When In3NP2 (P3m1) is calculated with PBE, the cell volume per atom is 22.7 Å3/atom.